First-principles data

1. pristine mixed-dimer-terminated InP(001)-2×4, reaction AsH2C(CH3)3(g) → AsHC(CH3)3* + H* (dissociative adsorption; AsHC(CH3)3 goes to the In atom and H to the P atom) at the two atoms of one dimer (bare In and bare P), lateral cell area of 2.77 nm²: r2SCAN+rVV10 zero-point energy correction to the activation energy from the adsorbed state -0.09 eV, zero-point energy correction to the transition-state energy relative to the separated reactants -0.08 eV, ZPE correction to the adsorption energy of the unreacted adsorbed state 0.01 eV, ΔE_ZPE of the product state, referenced to the separated reactants 0.00 eV
2. amorphous Al₂O₃ with 7.2 OH per 100 Å² of surface, reaction Hf(MeCp)2Me2 → Hf(MeCp)2Me* + Me* (Hf(MeCp)2Me2 = dimethylbis(methylcyclopentadienyl)hafnium), slab cell with a surface area of 2.22 nm²: rev-vdW-DF2//r2SCAN+rVV10 (remark: r2SCAN+rVV10 missed its lab check on barriers; a lower path may exist; one patch of a glass that a learned potential made; the slab has a lower form) transition-state level, with the zero of energy at the separated reactants 0.16 eV
3. W(110) surface reaction step Al(CH₃)₃Cl(s) + WOCl₃(s) → Al(CH₃)₂Cl(s) + WO(CH₃)Cl₃(s), with (s) denoting an adsorbed surface species: RPBE//rev-vdW-DF2 (remark: a bond is so stretched that an adsorbate may be little more than its pieces; the barrier may be far too high, as the path may not begin at the reactant's lowest pose; only an estimate, as no saddle converged; further bonds break past the saddle) E_act vs. separately adsorbed reactants 2.98 eV
4. the fcc Cu(111) / Al3-terminated C15 Al2Ca(111) junction, listed from the bottom up, matched at 19:4 surface cells, strained by up to 1.2%, each crystal's close-packed rows turned from the last one's by 23°: RPBE (remark: the same calculation in r2SCAN missed its lab check; an idealized interface; a layer is distorted or partly rebuilt) work of adhesion between bottom Cu and top Al₂Ca 1.96 J/m^2
5. bare Ru(0001) surface, reaction RuO4 → RuO3* + O* at a full inhibitor layer of isopropanol (bound by iPrOH → C3H7O* + ½ H2; 3.8 per nm²), less one molecule per cell,, slab cell with a surface area of 1.57 nm²: optB88-vdW//r2SCAN+rVV10 (remark: not checked against measurements; an unconfirmed saddle) transition-state level, with the zero of energy at the separated reactants -4.86 eV, ΔETS, inhibited minus uninhibited surface, each at its best site -0.30 eV
6. the first transition state in the aqueous cleavage of the Hf-N bond of Hf(NH2)3-NHHf(NH2)3 (a cluster model of a nitrogen-rich nitride of Hf) by F⁻, 3 further explicit waters, etchant at 1 mol/L, a path on which the metal first binds the new group; at this point: Hf-F forms: ωB97M-V/SMD//B3LYP-D4 Hf–N(leaving group) Wiberg bond index 0.46, IAO charge on the central Hf atom 1.54 e, intrinsic atomic orbital (IAO) charge of the departing nitrogen -0.96 e, WBI of the forming Hf–F bond 0.09
7. H/Si(100)-(2×1) (1 ML, one H per dimer atom), O atom (bonded to 2 Si of the surface; accepting an H bond from O) of reacted H2O2 (split into O (on Si) and H2O (with no bond to the surface)), adsorbed at a surface density of 0.85 × 10¹⁴ per cm²: r2SCAN on r2SCAN+rVV10 geometries (remark: other products may be lower) ground-state QTAIM charge of O -1.63 e, final-state partial charge on O from Bader analysis, including the charge of the core hole -0.96 e, Bader electrons gained by the adsorbate upon core-hole creation (overestimates the charge transfer) 0.30
8. single Co atom on freestanding monolayer h-BN with one N vacancy: RPBE on r2SCAN+rVV10 geometries (remark: the same calculation in r2SCAN+rVV10 missed its lab check) −ΔE_ads at the most stable site, relative to the free atom 4.60 eV, ETS − E_free atom for penetration through the sheet -1.33 eV, energy relative to an adatom on the pristine sheet at its deepest site -4.59 eV, energy change from an adatom on the pristine sheet to the transition state for crossing the sheet -1.33 eV
9. TiCl₃ + OH dissociation channel of the isolated TiCl₃(OH) molecule: r2SCAN-D4//ωB97X-D3(BJ) (remark: not checked against measurements) bond strength (BDE, 0 K) 4.57 eV
10. gaseous CoH, name: cobalt monohydride: binary-encounter-Bethe (BEB) theory on Hartree-Fock orbitals with an ωB97M-V threshold (remark: not checked against measurements; Hartree-Fock's electronic state may differ from DFT's) total EI cross section (70 eV) 4.06 Å², total EI cross section (100 eV) 3.87 Å², total EI cross section (200 eV) 3.16 Å², total EI cross section (500 eV) 2.03 Å², total EI cross section (1000 eV) 1.30 Å²
11. ZrSi (zirconium monosilicide) (Cmcm, no. 63), complex of one Zr atom on an Si site and one Si vacancy: PBEsol + transition-state theory with r2SCAN vibrations (remark: the same calculation in r2SCAN missed its lab check on diffusion in compounds; a lower path may exist) base-10 logarithm of the b-axis defect diffusivity in cm²/s at 300 °C -39.5
12. elementary step RhCl(CO)₂* → Rh(CO)₂* + Cl* on CO-covered Rh(111) with 7.9 preadsorbed CO per nm², lateral cell area: 1.01 nm²: optB88-vdW//rev-vdW-DF2 (remark: the same calculation in rev-vdW-DF2 missed its lab check on clean surfaces' barriers; an adsorbed state may be short-lived; the barrier may be too high, as the path starts above the reactants' lowest state; the layer rearranges into a higher form than its reference, and a lower one may exist) ETS − EIS, with the adsorbed reactant as initial state 0.36 eV